DFT results

MS-PBEl run on Cu2YMnSe4 in I-42m finished: magnetization M = 0.50 Bohr magnetons per atom
r²SCAN run on Co₅Ir₄Ni in P4/mmm finished: magnetization M = 1.42 Bohr magnetons per atom
HSE06 run on CuFeMg₂O₃Se in P4/nmm finished: magnetization M = 0.62 Bohr magnetons per atom
rSCAN run on F₅MnTl₂ in P4/mmm finished: magnetization M = 0.50 Bohr magnetons per atom
rev-vdW-DF2 run on MnMo₃Se₈ in R3̄m finished: magnetization M = 0.13 Bohr magnetons per atom
HSE06 run on Mn₅S₆ in P3̄1c (remark: not the ground state) finished: magnetization M = 2.09 Bohr magnetons per atom
r²SCAN run on Au₂CoSn in Fm3̄m (remark: not the ground state; doubtful) finished: magnetization M = 0.52 Bohr magnetons per atom
WC run on Fe₃Zn in Fm3̄m finished: magnetization M = 1.69 Bohr magnetons per atom
PBEsol run on Pd9NiAg2 in P4/mmm, -3% biaxial strain in the (001) plane, other dimensions held (remark: doubtful: the k-mesh, or the interpolation on it, may be too coarse) finished: magnetization M = 0.11 Bohr magnetons per atom
AM05 run on FeNiPd in P6̄m2 finished: magnetization M = 1.27 Bohr magnetons per atom
SOGGA run on CFe₂Ga in P6̄m2, (101̄0) biaxial strain, ε = -3% finished: magnetization M = 0.00 Bohr magnetons per atom
vdW-DF2 run on Br₆FeNaRb₂ in Fm3̄m (remark: not the ground state) finished: magnetization M = 0.50 Bohr magnetons per atom
LDA (VWN) run on BiCrI6 in C2 finished: magnetization M = 0.38 Bohr magnetons per atom
PBEsol run on MnNi2 in Pnma, on the lattice of MnPd2 finished: magnetization M = 0.00 Bohr magnetons per atom
HSE06 run on Ba₄Fe in Pm3̄m finished: magnetization M = 0.50 Bohr magnetons per atom
PBEsol run on FeNi₂Te₄ in C2/m, +1% biaxial strain in (100), no Poisson relaxation finished: magnetization M = 0.10 Bohr magnetons per atom